Simulation summary

compound  symmetry  system  method  remark  result
4H-silicon carbide  -  substitutional manganese impurity at the silicon site, 4H polytype, charge -2, spin 5/2, on the hexagonal site of Si, about C3v symmetry, nucleus: C with 4 Si at 1.88 to 1.90 Å, 3.61 Å from the atom with the most spin, mean of 3 alike  r²SCAN on HSE06 geometries  in a test radical the isotropic part was over 25% off the all-electron value  ¹³C isotropic hyperfine parameter a_iso 0.59 MHz; ¹³C anisotropic hyperfine parameter b (A∥ = a + 2b) 0.37 MHz
cubic carbon (C)  No. 227  boron-vacancy complex, charge 0, spin 1/2, about Cs symmetry, nucleus: C with 4 C at 1.51 to 1.56 Å, 1.51 Å from the atom with the most spin, mean of 2 alike  PBEsol on HSE06 geometries  may be spin-contaminated  ¹³C isotropic hyperfine parameter a_iso -10.0 MHz; ¹³C anisotropic hyperfine parameter b (A∥ = a + 2b) 1.02 MHz; integrated spin magnetization in the atom's Voronoi volume 0.002 electrons